compound, case, method, remark, result
the gas-phase ligand exchange RhH(CO)4 + Ga(CH3)3 → Rh(CH3)(CO)4 + GaH(CH3)2, -, PBE0-D3(BJ)//ωB97X-D3(BJ), not checked against measurements, reaction enthalpy at 298 K 63.8 kJ/mol
gas-phase protolysis ScCp2Cl + N2H4 → Sc(NH2NH)Cp2 + HCl, -, PW6B95-D3(BJ)//ωB97X-D3(BJ), the same calculation in ωB97M-V missed its lab check on transition metals' reaction enthalpies, reaction enthalpy at 298 K 84.7 kJ/mol
gas-phase protolysis Hf(N(CH3)2)4 + (CH3)2NNH2 → Hf(CH3N(CH3)NH)(N(CH3)2)3 + HN(CH3)2, -, PBE0-D3(BJ)//ωB97X-D3(BJ), the same calculation in ωB97M-V missed its lab check on transition metals' reaction enthalpies, reaction enthalpy at 298 K -33.0 kJ/mol
bimolecular gas-phase exchange TaH(CH₃O)₄ + BH₃ → TaH₂(CH₃O)₃ + BH₂OCH₃, -, PW6B95-D3(BJ)//ωB97X-D3(BJ), not checked against measurements, reaction enthalpy at 298 K -10.8 kJ/mol
PtH(CH₃)(cod)(g) + AlH₃(g) → PtH₂(cod)(g) + AlH₂(CH₃)(g), "cod: 1,5-cyclooctadiene", PW6B95-D3(BJ)//ωB97X-D3(BJ), not checked against measurements, reaction enthalpy at 298 K -44.6 kJ/mol
gas-phase conversion of InF₃ to In(CH₃S)F₂ via protonolysis by CH₃SH with release of HF, -, CCSD(T)//ωB97X-D3(BJ), -, reaction enthalpy at 298 K -49.3 kJ/mol
bimolecular gas-phase exchange WHCl₄ + SiH₄ → WH₂Cl₃ + SiH₃Cl, -, CCSD(T)//ωB97X-D3(BJ), not checked against measurements; a structure keeps a stray imaginary mode; strong spin-orbit coupling is left out, reaction enthalpy at 298 K -13.1 kJ/mol
gas-phase ligand exchange Rh(hfac)(CO)₂ + AlH(CH₃)₂ → RhH(CO)₂ + Al(hfac)(CH₃)₂, hfac: hexafluoroacetylacetonate, ωB97M-V//ωB97X-D3(BJ), not checked against measurements, reaction enthalpy at 298 K -91.7 kJ/mol; Gibbs energy of reaction at 100 °C and 1 bar -96.8 kJ/mol; Gibbs energy of reaction at 200 °C and 1 bar -98.6 kJ/mol; Gibbs energy of reaction at 300 °C and 1 bar -100.5 kJ/mol; Gibbs energy of reaction at 400 °C and 1 bar -102.5 kJ/mol
gas-phase protolysis Ti(NH2)CpCl2 + NH3 → Ti(NH2)2CpCl + HCl, -, r²SCAN-D4//ωB97X-D3(BJ), the same calculation in ωB97M-V missed its lab check on transition metals' reaction enthalpies, reaction enthalpy at 298 K 95.3 kJ/mol
the gas-phase protolysis Sn(CH3)4 + N2H4 → Sn(NH2NH)(CH3)3 + CH4, -, CCSD(T)//ωB97X-D3(BJ), -, reaction enthalpy at 298 K -23.7 kJ/mol
the gas-phase silylation Ni(Me-amd)2 + Si2H6 → Ni(Me-amd)(SiH3) + SiH3N(C(CH3)(NCH3))(CH3), "Me-amd: N,N'-dimethylacetamidinate", ωB97M-V//ωB97X-D3(BJ), not checked against measurements, reaction enthalpy at 298 K 57.6 kJ/mol; Gibbs energy of reaction at 100 °C and 1 bar 39.3 kJ/mol; Gibbs energy of reaction at 200 °C and 1 bar 34.2 kJ/mol; Gibbs energy of reaction at 300 °C and 1 bar 29.0 kJ/mol; Gibbs energy of reaction at 400 °C and 1 bar 23.8 kJ/mol
"Rh(C₂H₄)(acac) + PH₃ → RhH(C₂H₄)(acac)(PH₂) (gas phase, oxidative addition)", acac: acetylacetonate, r²SCAN-D4//ωB97X-D3(BJ), the same calculation in ωB97M-V missed its lab check on transition metals' reaction enthalpies; the bond is only partly broken in the product, reaction enthalpy at 298 K -147.9 kJ/mol